First-principles data

With revPBE+U, we obtain for Co_B (site 1 of 2) in triclinic LaB2O4Cl (space group P-1) (substitution level 1/8) a net spin magnetic moment per cell of 4 Bohr magnetons and a max. atomic spin moment ms of 3.061 Bohr magnetons.

With DFT-PBE, we obtain for In substituting for Ge in Si7Ge (space group Cm) (1 in 4) (remark: doubtful) a net spin magnetic moment per cell of 0.089 Bohr magnetons and a max. atomic spin moment ms of 0.010 Bohr magnetons.

Calculations on Bi substituting for Te in Ga4TeSe2S (space group P3m1) (1 in 4) with PBE+D3(BJ) (remark: doubtful: the moment doesn't fit the electron count, so bands are partly filled on this k-mesh) yield a net spin magnetic moment per cell of 0.555 Bohr magnetons and a max. atomic spin moment ms of 0.101 Bohr magnetons.

With DFT (LDA), we obtain for Sb_Te (next to 3 Sc) in trigonal Sc2Ge2Te5 (space group P-3m1) (substitution level 1/20) (remark: doubtful) a net spin magnetic moment per cell of 0.030 Bohr magnetons and a max. atomic spin moment ms of 0.006 Bohr magnetons.

Calculations on Cl_S in sulvanite-type copper tantalum sulfide (substitution level 1/16) with DFT-PBEsol yield a net spin magnetic moment per cell of 0.988 Bohr magnetons and a max. atomic spin moment ms of 0.244 Bohr magnetons.

Calculations on C_N (site 2 of 4) in monoclinic Si2GeN4 (space group P21/m) (substitution level 1/16) with DFT-PBE yield a net spin magnetic moment per cell of 0.999 Bohr magnetons and a max. atomic spin moment ms of 0.353 Bohr magnetons.

Calculations on neutral V_Mg (site 2 of 3) in monoclinic ordered Mg0.5Zn0.5O (space group Cm) (36 atoms/cell) with DFT-PBE yield a net spin magnetic moment per cell of 2 Bohr magnetons and a max. atomic spin moment ms of 0.300 Bohr magnetons.

With revPBE, we obtain for In_Sn (site 2 of 2) in tetragonal HgZn2Sn3P6 (space group P-4m2) (substitution level 1/6) (remark: doubtful) a net spin magnetic moment per cell of 0.407 Bohr magnetons and a max. atomic spin moment ms of 0.032 Bohr magnetons.

With HSEsol, we obtain for Ge_Sb in orthorhombic Na2AgSb (space group Cmcm) (Ge doping level: 25%) (remark: doubtful: the k-mesh, or the interpolation on it, may be too coarse) a net spin magnetic moment per cell of 0.250 Bohr magnetons and a max. atomic spin moment ms of 0.045 Bohr magnetons.

Calculations on neutral Cl_i in rorisite (CaFCl) (space group P4/nmm) (48 atoms/cell) with DFT (LDA) yield a net spin magnetic moment per cell of 1 Bohr magnetons and a max. atomic spin moment ms of 0.369 Bohr magnetons.

Calculations on Cl_S (site 2 of 7) in trigonal ordered WS1.75Te0.25 (space group P3m1) (substitution level 1/21) with DFT-PBE (remark: doubtful) yield a net spin magnetic moment per cell of 0.360 Bohr magnetons and a max. atomic spin moment ms of 0.080 Bohr magnetons.

Calculations on Ag_Cd in rock-salt cadmium sulfide (substitution level 1/16) with PW91 (remark: doubtful) yield a net spin magnetic moment per cell of 0.404 Bohr magnetons and a max. atomic spin moment ms of 0.059 Bohr magnetons.

Calculations on Er substituting for Ti in TiO2 (space group Pnma) (1 in 8) with DFT-PBEsol yield a net spin magnetic moment per cell of 4 Bohr magnetons and a max. atomic spin moment ms of 3.074 Bohr magnetons.

Calculations on a neutral Sc vacancy in YScInN3 (space group P3m1) (24-atom cell) with DFT-PBEsol (remark: doubtful) yield a net spin magnetic moment per cell of 0.972 Bohr magnetons.

With HSE03, we obtain for In_Si in beta-silicon carbide (substitution level 1/27) (remark: doubtful) a net spin magnetic moment per cell of 0.250 Bohr magnetons and a max. atomic spin moment ms of 0.025 Bohr magnetons.

Calculations on Cd_Al in rhombohedral aluminum fluoride (substitution level 1/8) with DFT-PBEsol yield a net spin magnetic moment per cell of 1 Bohr magnetons and a max. atomic spin moment ms of 0.191 Bohr magnetons.

With DFT-PBE, we obtain for Bi_Se (6-fold site) in a sheet of Sb4SSe2Te3 (substitution level 1/4) (remark: doubtful: the moment doesn't fit the electron count, so bands are partly filled on this k-mesh) a net spin magnetic moment per cell of 0.778 Bohr magnetons and a max. atomic spin moment ms of 0.108 Bohr magnetons.

Calculations on K_Ba (site 1 of 2) in orthorhombic Ba3HfTi2O9 (space group Pmm2) (substitution level 1/6) with RPBE (remark: doubtful) yield a net spin magnetic moment per cell of 0.003 Bohr magnetons and a max. atomic spin moment ms of 0.000 Bohr magnetons.

Calculations on neutral F_i in lonsdaleite (carbon) (72 atoms/cell) with AM05 (remark: doubtful: the moment doesn't fit the electron count, so bands are partly filled on this k-mesh) yield a net spin magnetic moment per cell of 0.631 Bohr magnetons and a max. atomic spin moment ms of 0.091 Bohr magnetons.

Calculations on Mo_Nb in sulvanite copper niobium selenide (substitution level 1/4) with PBEsol+U yield a net spin magnetic moment per cell of 0.998 Bohr magnetons and a max. atomic spin moment ms of 0.597 Bohr magnetons.

Calculations on As_S (site 1 of 2) in monoclinic Cd3SSe2 (space group Cm) (substitution level 1/6) with PBEsol0 yield a net spin magnetic moment per cell of 1 Bohr magnetons and a max. atomic spin moment ms of 0.309 Bohr magnetons.

Calculations on Cl_S in a sheet of molybdenum disulfide (Cl doping level: 12.5%) with WC (remark: doubtful) yield a net spin magnetic moment per cell of 0.393 Bohr magnetons and a max. atomic spin moment ms of 0.100 Bohr magnetons.

Calculations on C_N (next to 2 Ge) in monoclinic NaLiGe2Si2N6 (space group Cm) (C doping level: 16.7%) with DFT-PBE yield a net spin magnetic moment per cell of 1 Bohr magnetons and a max. atomic spin moment ms of 0.415 Bohr magnetons.

With DFT-PBE, we obtain for Sn_Fe (6-fold site) in rhombohedral BiSbFe2O6 (space group R3) (substitution level 1/8) (remark: doubtful: the moment doesn't fit the electron count, so bands are partly filled on this k-mesh) a net spin magnetic moment per cell of 4.492 Bohr magnetons and a max. atomic spin moment ms of 3.722 Bohr magnetons.